DFT-r2SCAN gives chalcopyrite-type LiPN2 (at a temperature of 300 K) a frequency below which heat is carried in 100 nm grains (50%) of 188 cm-1 and a frequency below which heat is carried in 100 nm grains (90%) of 372 cm-1.
r²SCAN+rVV10 predicts that MgGaAlTe3Se (P1) (at a temperature of 300 K) has a frequency below which heat is carried in 100 nm grains (50%) of 42 cm-1 and a frequency below which heat is carried in 100 nm grains (90%) of 83 cm-1.
DFT-r2SCAN predicts that Sr3Mg2Cu2P4 (P-3m1) (at a temperature of 300 K) has a frequency below which heat is carried in 100 nm grains (50%) of 80 cm-1 and a frequency below which heat is carried in 100 nm grains (90%) of 199 cm-1.
DFT-r2SCAN predicts that Mg31ZnO32 (Pm-3m) (at a temperature of 300 K) has a frequency below which heat is carried in 100 nm grains (50%) of 230 cm-1 and a frequency below which heat is carried in 100 nm grains (90%) of 443 cm-1.